Calculated properties

r2SCAN+rVV10 run on a free-standing (101) film of 6 cation layers cut from polar orthorhombic (Pca21) Hf0.5Zr0.5O2, polar axis c, Hf and Zr in alternate planes, with 3 H2O taken up on each face and 1 × (H⁺ taken off on the positive face and H⁺ added on the negative face) per 37 Å² cell (remark: not checked against measurements) finished: mean bond length of OH bound to 3 cations (at the polarization's positive face) = 2.25 Å, mean Bader charge of OH bound to 3 cations (at the polarization's positive face) = -0.67 e